Calculated properties

- Si2N2O (Cmc21), O on N's site next to a vacancy of N, charge +1, spin 1/2, about C1 symmetry, nucleus: Si with 1 O at 1.61 Å and 2 N at 1.70 to 1.72 Å, with the most spin: r2SCAN on HSE06 geometries (remark: this charge is never the stable one; the isotropic part lacks core polarization) isotropic ²⁹Si hyperfine coupling a -380 MHz, axial ²⁹Si hyperfine coupling b (A∥ = a + 2b) -32.7 MHz
- interstitial O$_{2}$ molecule in 5:1:3 amorphous In-Ga-Zn oxide (ratio In:Ga:Zn), charge 0, as a triplet O2 molecule, with O bonded to no metal, and O bonded to In at 2.59 Å: DFT-r2SCAN (remark: a learned potential made the glass) O-O bond length 1.225 Å, highest harmonic wavenumber of the defect's atoms, with the host held 1431 cm-1, mean Bader charge of that O -0.10 e
- (CH$_{3}$)$_{3}$CN adsorbed on the silicon-terminated (112) face of tetragonal MoSi$_{2}$ already carrying 16.9 silicon adatoms per square nanometer, 1.24 nm² cell: RPBE//rev-vdW-DF2 (remark: the same calculation in rev-vdW-DF2 missed its lab check on clean surfaces; the surface itself rearranges; the layer rearranges into a lower form than its reference) formation energy (against CH4(g), NH3(g) and H2(g)) 3.19 eV, change in adsorption energy from the clean surface (positive if weaker) -0.40 eV
- C$_{2}$H$_{4}$ adsorbed on Mo(110) with an O precoverage of 8.0 nm⁻², 1.12 nm² cell: rev-vdW-DF2 shortest bond from adsorbate C to surface Mo 2.20 Å, longest C-H bond length within the adsorbate 1.12 Å, C-C bond length within the adsorbate 1.50 Å